DFT results

Within r²SCAN+D3(BJ), monoclinic ZrTiNb<sub>2</sub>I<sub>12</sub> (C2/m, no. 12) is found to have a mean distance from Zr to its 8 nearest neighbours of 2.966 Å and a mean distance from Ti to its 8 nearest neighbours of 2.906 Å.
monoclinic ZrS<sub>3</sub> (P2<sub>1</sub>/m, no. 11) was studied in r²SCAN+D3(BJ), where its mean distance from Zr to its 8 nearest neighbours equals 2.636 Å.
Within DFT (PBEsol), orthorhombic HfZr<sub>2</sub>Fe<sub>6</sub>Al<sub>3</sub> (Immm, no. 71) is found to have a mean distance from Zr to its 8 nearest neighbours of 2.586 Å.
ZrTiO4 (P2/c) was studied in r2SCAN meta-GGA, where its mean distance from Zr to its 8 nearest neighbours equals 2.220 Å.